Calculated properties

| Compound | Case | Method | Remark | Result |
|---|---|---|---|---|
| Ag–Ir pair (neutral atoms, isolated) | lowest electronic state found, head-on collision, vs. center-of-mass energy | scalar-relativistic PBE0 | not checked against measurements | closest-approach distance at 300 eV 0.975 Å; closest-approach distance at 1000 eV 0.740 Å; closest-approach distance at 3000 eV 0.545 Å |
| Cu–Pt pair (neutral atoms, isolated) | lowest electronic state found, head-on collision, vs. center-of-mass energy | scalar-relativistic r²SCAN | not checked against measurements | closest-approach distance at 300 eV 0.876 Å; closest-approach distance at 1000 eV 0.658 Å; closest-approach distance at 3000 eV 0.4849 Å |
| Br–Sb pair (neutral atoms, isolated) | lowest electronic state found, head-on collision, vs. center-of-mass energy | scalar-relativistic MP2 | not checked against measurements | closest-approach distance at 1 eV 1.965 Å; closest-approach distance at 3 eV 1.881 Å; closest-approach distance at 10 eV 1.706 Å; closest-approach distance at 30 eV 1.478 Å; closest-approach distance at 100 eV 1.182 Å; closest-approach distance at 300 eV 0.924 Å |
| V–Rb pair (neutral atoms, isolated) | lowest electronic state found, head-on collision, vs. center-of-mass energy | scalar-relativistic MP2 | not checked against measurements | closest-approach distance at 10 eV 1.623 Å; closest-approach distance at 30 eV 1.344 Å; closest-approach distance at 100 eV 1.054 Å; closest-approach distance at 300 eV 0.809 Å; closest-approach distance at 1000 eV 0.565 Å; closest-approach distance at 3000 eV 0.3898 Å |
| Cr–Te pair (neutral atoms, isolated) | lowest electronic state found, head-on collision, vs. center-of-mass energy | scalar-relativistic Hartree-Fock | not checked against measurements | closest-approach distance at 1 eV 2.118 Å; closest-approach distance at 3 eV 1.978 Å; closest-approach distance at 10 eV 1.723 Å; closest-approach distance at 30 eV 1.438 Å; closest-approach distance at 100 eV 1.141 Å; closest-approach distance at 300 eV 0.871 Å |
| Mn–Au pair (neutral atoms, isolated) | lowest electronic state found, head-on collision, vs. center-of-mass energy | scalar-relativistic PBE0 | not checked against measurements | closest-approach distance at 1 eV 1.896 Å; closest-approach distance at 3 eV 1.800 Å; closest-approach distance at 10 eV 1.615 Å; closest-approach distance at 30 eV 1.381 Å; closest-approach distance at 100 eV 1.099 Å; closest-approach distance at 300 eV 0.868 Å |
| an isolated pair of neutral Kr and Lu atoms | lowest electronic state found, head-on collision, by centre-of-mass energy | scalar-relativistic CCSD(T) | not checked against measurements | closest-approach distance at 1 eV 2.547 Å; closest-approach distance at 3 eV 2.179 Å; closest-approach distance at 10 eV 1.827 Å; closest-approach distance at 30 eV 1.513 Å; closest-approach distance at 100 eV 1.188 Å; closest-approach distance at 300 eV 0.923 Å |
| Ba–Os pair (neutral atoms, isolated) | lowest electronic state found, head-on collision, vs. center-of-mass energy | scalar-relativistic LDA | not checked against measurements; lacks spin-orbit coupling, which matters here | closest-approach distance at 1 eV 1.825 Å; closest-approach distance at 3 eV 1.766 Å; closest-approach distance at 10 eV 1.647 Å; closest-approach distance at 30 eV 1.476 Å; closest-approach distance at 100 eV 1.242 Å |
| F–In pair (neutral atoms, isolated) | lowest electronic state found, head-on collision, vs. center-of-mass energy | scalar-relativistic MP2 | not checked against measurements | closest-approach distance at 1 eV 1.462 Å; closest-approach distance at 3 eV 1.419 Å; closest-approach distance at 10 eV 1.316 Å; closest-approach distance at 30 eV 1.160 Å; closest-approach distance at 100 eV 0.924 Å; closest-approach distance at 300 eV 0.693 Å |
| Sr–Ba pair (neutral atoms, isolated) | lowest electronic state found, head-on collision, vs. center-of-mass energy | scalar-relativistic LDA | not checked against measurements | closest-approach distance at 1000 eV 0.703 Å; closest-approach distance at 3000 eV 0.4982 Å |
| Y–Hf pair (neutral atoms, isolated) | lowest electronic state found, head-on collision, vs. center-of-mass energy | scalar-relativistic r²SCAN | not checked against measurements | closest-approach distance at 300 eV 0.934 Å; closest-approach distance at 1000 eV 0.692 Å; closest-approach distance at 3000 eV 0.512 Å |
| an isolated pair of neutral Ne and Cr atoms | lowest electronic state found, head-on collision, by centre-of-mass energy | scalar-relativistic Hartree-Fock | not checked against measurements | closest-approach distance at 1000 eV 0.4026 Å; closest-approach distance at 3000 eV 0.2508 Å |
| Na–Os pair (neutral atoms, isolated) | lowest electronic state found, head-on collision, vs. center-of-mass energy | scalar-relativistic CCSD(T) | not checked against measurements; lacks spin-orbit coupling, which matters here | closest-approach distance at 1 eV 1.979 Å; closest-approach distance at 3 eV 1.811 Å; closest-approach distance at 10 eV 1.539 Å; closest-approach distance at 30 eV 1.273 Å; closest-approach distance at 100 eV 0.998 Å |
| Ga–Tl pair (neutral atoms, isolated) | lowest electronic state found, head-on collision, vs. center-of-mass energy | scalar-relativistic MP2 | not checked against measurements; lacks spin-orbit coupling, which matters here | closest-approach distance at 1 eV 2.024 Å; closest-approach distance at 3 eV 1.887 Å; closest-approach distance at 10 eV 1.663 Å; closest-approach distance at 30 eV 1.426 Å; closest-approach distance at 100 eV 1.161 Å |
| Ne–V pair (neutral atoms, isolated) | lowest electronic state found, head-on collision, vs. center-of-mass energy | scalar-relativistic LDA | not checked against measurements | closest-approach distance at 1000 eV 0.3992 Å; closest-approach distance at 3000 eV 0.247 Å |
| Si–Pt pair (neutral atoms, isolated) | lowest electronic state found, head-on collision, vs. center-of-mass energy | scalar-relativistic CCSD(T) | not checked against measurements; lacks spin-orbit coupling, which matters here | closest-approach distance at 1 eV 1.598 Å; closest-approach distance at 3 eV 1.552 Å; closest-approach distance at 10 eV 1.441 Å; closest-approach distance at 30 eV 1.273 Å; closest-approach distance at 100 eV 1.040 Å; closest-approach distance at 300 eV 0.810 Å |